First-principles data

DFT (r2SCAN) run on Al2ZnY4Li (R-3m) finished: electron occupation of the 4d subshell per yttrium atom = 2.2, occupied Y 4d band center relative to the Fermi level = -1.51 eV, electron occupation of the 3d subshell per zinc atom = 9.9, occupied Zn 3d band center relative to the Fermi level = -7.26 eV, electron occupation of the 3p subshell per aluminum atom = 2.7, occupied Al 3p band center relative to the Fermi level = -1.54 eV